Calculated properties

HISS run on monoclinic HfO2 in P21/c, In on Hf's site next to a vacancy of O, on the O site with 3 Hf neighbours at a mean 2.08 Å, net spin 1 μB at charge 0 and 0 μB at charge -1 (remark: one charge is never the lowest (negative U); one vibration describes it poorly; such values missed their lab check) finished: S (q = 0, from the q = -1 geometry) = 75, ħΩ (charge 0, 0/-1 configuration coordinate) = 18 meV, S (q = -1, from the q = 0 geometry) = 77, ħΩ (charge -1, 0/-1 configuration coordinate) = 18 meV, free-to-bound emission linewidth at 0 K (electron capture in charge state 0) = 0.45 eV